Computed values

DFT (r2SCAN) run on Mg2CdO3 (space group P-6m2), on the lattice of Mg2ZnO3 finished: calculated bandgap energy = 1.82 eV
DFT-PBEsol run on CdTaN2 (space group P4/mmm) finished: N(E) within ~0.2 eV of EF = 0.257 states/eV per atom, avg. Fermi velocity vF = 6.743 10⁵ m/s, polycrystalline shear modulus in the Voigt-Reuss-Hill approximation = 98.94 GPa, polycrystalline Young's modulus (Hill) = 262.6 GPa, stiffness matrix element C11 = 373.8 GPa, stiffness matrix element C12 = 203.7 GPa
hybrid DFT (HSE06) run on LaPtSi (space group I41md), -0.5% (001) biaxial strain finished: average volume per atom = 22.0 A^3/atom
DFT (r2SCAN) run on Pt2Pd2Ag (space group C2/m) finished: unit-cell edge length a = 4.905 Å, length of lattice vector b = 13.79 Å, unit-cell edge length c = 2.768 Å, D_calc = 15.28 g/cm³, average nearest-neighbour interatomic distance = 2.727 Å, mean interatomic distance between silver and its 12 nearest neighbouring atoms = 2.806 Å
hybrid DFT (HSE06) run on VRuRhZn (space group F-43m) finished: average volume per atom = 13.1 A^3/atom
SevenNet-0 (machine-learned potential) run on WRh3 (space group P63/mmc) (remark: without LO-TO splitting) finished: highest optical phonon frequency at Γ = 210 1/cm
PET-OMat-S (machine-learned potential) run on TaIn3 (space group I4/mmm) finished: average volume per atom = 21.4 A^3/atom
DFT-PBEsol run on Hf4SeS (space group Amm2) finished: average volume per atom = 19.6 A^3/atom